Calculated properties

GeNb₉Ni₄ (I4/mcm) was studied in r2SCAN (remark: metallic, and in good metals electrons carry most of the heat), where its ratio of bulk to shear moduli (K/G) equals 2.03, its longitudinal speed of sound equals 6.12 km s⁻¹, its shear wave velocity equals 3.34 km s⁻¹, its Debye sound velocity vD equals 3.73 km s⁻¹, its Debye temperature equals 445 K and its theoretical minimum κL equals 1.1 W m-1 K-1.

Within r2SCAN, FeMnN₂ (R3m) (remark: metallic, and in good metals electrons carry most of the heat) is found to have a ratio of bulk to shear moduli (K/G) of 2.85, a longitudinal speed of sound of 6.59 km s⁻¹, a shear wave velocity of 3.23 km s⁻¹, a Debye sound velocity vD of 3.62 km s⁻¹, a Debye temperature of 488 K and a theoretical minimum κL of 1.5 W m-1 K-1.

Within r2SCAN+rVV10, RbBiCu2Cl6 (R-3) is found to have an energy above the convex hull of 72 meV per atom, a cohesive energy Ec of 3.12 eV/atom, a mass per unit volume of 3.53 g/cm³ and a formation energy with SOC of -1.130 eV/atom.

CsF₆InTl₂ (R-3m) was studied in r2SCAN, where its volume per atom equals 23 Å³ per atom.

The Mössbauer signal from 99Ru nuclei in CoRu (Pmma) was studied in r2SCAN, where its ruthenium isomer shift referenced to metallic ruthenium equals 0.02 mm/s, its eQV_zz(Ru) equals -0.12 mm/s, its EFG tensor eigenvalue Vzz for Ru equals -1.56 ×10²¹ V/m² and its electric field gradient asymmetry η at the ruthenium nucleus equals 0.40.

Within r2SCAN, CoFeRhZn (F-43m) is found to have a saturation magnetization of 1.13 T and a degree of spin polarisation at the Fermi energy of -62 %.

Within r2SCAN, Sc2Rh5ZnGe2 (P4/mbm) is found to have a volume per atom of 15 Å³ per atom.

Within r2SCAN+U+rVV10, Cu5RhBr12 (C2/m) is found to have a nearest-neighbour Cu–Br distance of 2.44 angstrom and a nearest-neighbour Rh–Br distance of 2.48 angstrom.

Within r2SCAN+U, CuO₆SbTe (P-31c) is found to have a Cu 3d partial density of states at the Fermi level per eV per Cu atom of 0.37, a Sb 5s partial density of states at the Fermi level per eV per Sb atom of 0.001, a Sb 5p partial density of states at the Fermi level per eV per Sb atom of 0.001, a Te 5s partial density of states at the Fermi level per eV per Te atom of 0.001, a Te 5p partial density of states at the Fermi level per eV per Te atom of 0.001 and an O 2p partial density of states at the Fermi level per eV per O atom of 0.012.

Br₆CsNaPu (P-31c) was studied in r2SCAN+rVV10, where its mh* (ab plane) equals 3.8 m_e.

Within r2SCAN, La2Sc2O (P4/mmm) is found to have a reflectivity for light of wavelength 450 nm of 54 %, a reflectivity for light of wavelength 550 nm of 54 %, a reflectivity for light of wavelength 633 nm of 59 % and a reflectivity for light of wavelength 650 nm of 59 %.

Within r2SCAN+rVV10, C₁₀H₅BrO₃ (P-1) is found to have a hole effective mass at 29° from the b axis of 5.0 m_e, a hole effective mass at 23° from [11−1] of 7.0 m_e and a hole effective mass at 6° from [1−11] of 29 m_e.